| Compound | Symmetry | Theory | Remark | Result |
|---|---|---|---|---|
| Cu2IrO5 | C2/c, no. 15 | r2SCAN | - | volume 10.2 Å³/atom |
| NiPt | Pmma, no. 51 | r2SCAN | - | theoretical density 16.01 g/cm^3; decomposition energy ΔE_d (compound minus competing phases) 20 meV atom⁻¹; E_coh 5.28 eV atom⁻¹; N(E_F) 0.90 per eV per atom |
| HfZr2O6 | I41/amd, no. 141 | r2SCAN | - | volume 14.2 Å³/atom |
| NbPTe3Se | P-1, no. 2 | r2SCAN+rVV10 | - | volume 28.8 Å³/atom |
| ScVO(PO4) | C2/c, no. 15 | r2SCAN+U | - | compression modulus 160 GPa |
| Sr2ZnO2(SeO4) | P21/c | r2SCAN | - | volume 15.4 Å³/atom |
| ordered VTe0.5Se1.5 | Pm, no. 6 | r2SCAN+rVV10 | the magnetic order is undecided | net spin moment 0.42 μ_B/atom |
| Tl3Co(OH)12 | R-3, no. 148 | HSE06 | - | theoretical E_g 2.88 eV |
| Si3N4 (100) | Pnma, no. 62 | r2SCAN | - | VBM depth below vacuum 5.78 eV |
| Nb4BiSe | P4mm, no. 99 | r2SCAN | - | modulus of elasticity in shear 26.5 GPa; Young's modulus E 68.6 GPa |
| ZnTi2Te4 | Cm, no. 8 | PBEsol+DMFT at 600 K with a fixed double counting | - | proportion of states on the magnetic ions at the poorer edge of the DMFT band gap, defined as 0 if the gap is absent or set by a broad band 0.00 % |
| CuGaP | F-43m, no. 216 | r2SCAN+rVV10 | - | theoretical density 5.66 g/cm^3; decomposition energy ΔE_d (compound minus competing phases) 510 meV atom⁻¹; E_coh 3.40 eV atom⁻¹; N(E_F) 0.58 per eV per atom |